First-principles data

## freestanding (100)-oriented monoclinic HfO₂ (P21/c) thin film with a thickness of 6 cation layers, adsorbate-free
r²SCAN+rVV10 results
remark: not checked against measurements
effective coordination number in cation layer 1 (counted from the surface, mean of both faces): 5.3
effective coordination number in cation layer 2 (counted from the surface, mean of both faces): 6.7
effective coordination number in cation layer 3 (counted from the surface, mean of both faces): 6.8

## substrate-free ZrO₂ film 8 cation layers thick, cut parallel to the (112) plane of the tetragonal P42/nmc crystal, indexing cell 3.6 × 3.6 × 5.2 Å, biaxial strain: -3%, adsorbates: none
r²SCAN+rVV10 results
remark: not checked against measurements; it may have no barrier to the lower form; only metastable
effective coordination number in cation layer 1 (counted from the surface, mean of both faces): 5.6
effective coordination number in cation layer 2 (counted from the surface, mean of both faces): 6.4
effective coordination number in cation layer 3 (counted from the surface, mean of both faces): 7.1
effective coordination number in cation layer 4 (counted from the surface, mean of both faces): 6.5